| Compound | Symmetry | Method | Result | lab value |
|---|---|---|---|---|
| In$_{3}$Ni$_{2}$ | P-3m1 | DFT (r2SCAN) | D$_{calc}$ 8.72 g/cm^3; decomposition energy (negative if stable) -20 meV atom⁻¹; cohesive energy per atom 3.52 eV/atom; N(E$_{F}$) 0.31 per eV per atom | - |
| Ba2SrNdRu2Ta2O12 | P42/nnm | DFT (r2SCAN) | D$_{calc}$ 8.07 g/cm^3; N(E$_{F}$) 0.265 per eV per atom | - |
| Co2MnGe | Cmcm | DFT (r2SCAN) | D$_{calc}$ 8.78 g/cm^3; decomposition energy (negative if stable) 53 meV atom⁻¹; cohesive energy per atom 4.34 eV/atom; N(E$_{F}$) 0.36 per eV per atom | - |
| kesterite-type Cu$_{2}$GeS$_{4}$Zn | - | DFT (r2SCAN) | D$_{calc}$ 4.41 g/cm^3; decomposition energy (negative if stable) -6 meV atom⁻¹; cohesive energy per atom 3.69 eV/atom | Cu2GeS4Zn (orthorhombic, Pmn21): density 4.34 g/cm³ (experimental density) |
| LaCu3 | Pmma | r²SCAN+rVV10 | D$_{calc}$ 7.87 g/cm^3; decomposition energy (negative if stable) 14 meV atom⁻¹; cohesive energy per atom 4.29 eV/atom; N(E$_{F}$) 0.52 per eV per atom | - |
| Al$_{3}$F$_{5}$H$_{4}$ | C2/c | DFT (r2SCAN) | D$_{calc}$ 2.51 g/cm^3; decomposition energy (negative if stable) 37 meV atom⁻¹; cohesive energy per atom 4.19 eV/atom | - |
| TiWO5 | C2/m | DFT (r2SCAN) | D$_{calc}$ 5.69 g/cm^3; decomposition energy (negative if stable) 64 meV atom⁻¹; cohesive energy per atom 6.52 eV/atom | - |
| K$_{2}$O$_{5}$Ti$_{2}$ | Pbam | DFT (r2SCAN) | D$_{calc}$ 3.40 g/cm^3; decomposition energy (negative if stable) 53 meV atom⁻¹; cohesive energy per atom 5.67 eV/atom | - |
| As$_{5}$GaIn$_{4}$ | R3m | r²SCAN+rVV10 | D$_{calc}$ 5.55 g/cm^3; decomposition energy (negative if stable) 18 meV atom⁻¹; cohesive energy per atom 3.24 eV/atom | - |
| C$_{4}$Hf$_{3}$U | Pmmm | DFT (r2SCAN) | D$_{calc}$ 12.87 g/cm^3; decomposition energy (negative if stable) 20 meV atom⁻¹; cohesive energy per atom 7.74 eV/atom; N(E$_{F}$) 0.31 per eV per atom | - |
| CoPaSn | F-43m | DFT (r2SCAN) | D$_{calc}$ 10.63 g/cm^3; decomposition energy (negative if stable) -58 meV atom⁻¹; cohesive energy per atom 5.18 eV/atom | - |
| HgIn$_{2}$Mn$_{4}$O$_{24}$Te$_{4}$ | P-1 | r²SCAN+U | D$_{calc}$ 6.05 g/cm^3; decomposition energy (negative if stable) 12 meV atom⁻¹ | - |
| Mo$_{3}$Te$_{3}$Tl | P6$_{3}$/m | r²SCAN+rVV10 | D$_{calc}$ 8.04 g/cm^3; decomposition energy (negative if stable) -83 meV atom⁻¹; cohesive energy per atom 4.32 eV/atom | - |
| Ti11Mo5N15 | P3m1 | DFT (r2SCAN) | D$_{calc}$ 6.62 g/cm^3; decomposition energy (negative if stable) 65 meV atom⁻¹; cohesive energy per atom 6.34 eV/atom; N(E$_{F}$) 0.46 per eV per atom | - |
| Al$_{2}$OTe$_{2}$ | P-3m1 | r²SCAN+rVV10 | D$_{calc}$ 3.97 g/cm^3; decomposition energy (negative if stable) 142 meV atom⁻¹; cohesive energy per atom 4.40 eV/atom | - |
| CaMg2AsP | P21/c | DFT (r2SCAN) | D$_{calc}$ 2.89 g/cm^3; decomposition energy (negative if stable) 3 meV atom⁻¹; cohesive energy per atom 3.50 eV/atom | - |
| Ca$_{9}$In$_{2}$O$_{12}$ | P1 | DFT (r2SCAN) | D$_{calc}$ 4.05 g/cm^3; cohesive energy per atom 5.38 eV/atom | - |
| trirutile NiO$_{6}$Ta$_{2}$ | - | r²SCAN+U | D$_{calc}$ 8.41 g/cm^3; decomposition energy (negative if stable) -35 meV atom⁻¹ | - |
| Ba$_{3}$O$_{6}$RbTa | R-3c | DFT (r2SCAN) | D$_{calc}$ 6.53 g/cm^3; decomposition energy (negative if stable) 0 meV atom⁻¹; cohesive energy per atom 5.79 eV/atom | - |
| Nb$_{2}$Te$_{4}$V | C2/m | DFT (r2SCAN) | D$_{calc}$ 7.26 g/cm^3; decomposition energy (negative if stable) 9 meV atom⁻¹; cohesive energy per atom 4.38 eV/atom; N(E$_{F}$) 0.43 per eV per atom | - |
| α-Gd$_{2}$O$_{7}$Si$_{2}$ | - | DFT (r2SCAN) | D$_{calc}$ 5.91 g/cm^3; decomposition energy (negative if stable) -25 meV atom⁻¹; cohesive energy per atom 6.81 eV/atom | density 6 g/cm³ (triclinic) |
| TlBa2Ga3Te2Se6 | P2/m | DFT (r2SCAN) | D$_{calc}$ 5.23 g/cm^3; decomposition energy (negative if stable) 54 meV atom⁻¹; cohesive energy per atom 3.56 eV/atom | - |
| CuMnO$_{4}$V | P-1 | r²SCAN+U | D$_{calc}$ 3.65 g/cm^3 | - |
| Os$_{3}$SiTi$_{2}$ | P-3m1 | DFT (r2SCAN) | D$_{calc}$ 13.84 g/cm^3; decomposition energy (negative if stable) -3 meV atom⁻¹; cohesive energy per atom 7.14 eV/atom | - |